- Na6GeO (P-6m2, hexagonal): DFT (PBE) DOS near EF (about ±0.2 eV) 0.337 states/eV per atom
- SnSiGe2 (P3m1): LDA+SOC DOS near EF (about ±0.2 eV) 0.065 states/eV per atom
- NbMoC2 (Pmm2, orthorhombic), +1% (001) biaxial strain: DFT (PBEsol) DOS near EF (about ±0.2 eV) 0.627 states/eV per atom, avg. Fermi velocity vF 3.706 10⁵ m/s, strain energy 4.570 meV/atom, ⟨σ∥⟩ (tension positive) 6.612 GPa
- Au: DFT (PBE) DOS near EF (about ±0.2 eV) 0.292 states/eV per atom, avg. Fermi velocity vF 13.28 10⁵ m/s, arithmetic mean of the Voigt and Reuss shear moduli 18.31 GPa, VRH-averaged elastic modulus E 52.64 GPa, single-crystal elastic constant C11 154.5 GPa, single-crystal elastic constant C12 133.0 GPa [experiment: shear modulus 28.5 GPa (fcc), Young's modulus 78 GPa (293 K), C11 192.5 GPa (fcc, single crystal, 300 K), C12 157 GPa (fcc)]
- FeTaSe2Te2 (P-6m2, hexagonal): DFT (LDA) DOS near EF (about ±0.2 eV) 0.677 states/eV per atom, electron spin polarization in an energy window around EF -8.83 %, largest single-site spin moment (m_max) 1.801 Bohr magnetons
- MoHf3N4 (R-3m, rhombohedral), at a pressure of 1.5 GPa: DFT (PBE) DOS near EF (about ±0.2 eV) 0.404 states/eV per atom
- Pd5CoGe3 (Amm2): BLYP DOS near EF (about ±0.2 eV) 0.476 states/eV per atom
- 1T-CrSe2: DFT (LDA) DOS near EF (about ±0.2 eV) 0.620 states/eV per atom, avg. Fermi velocity vF 3.410 10⁵ m/s, electron spin polarization in an energy window around EF 75.18 %, largest single-site spin moment (m_max) 2.283 Bohr magnetons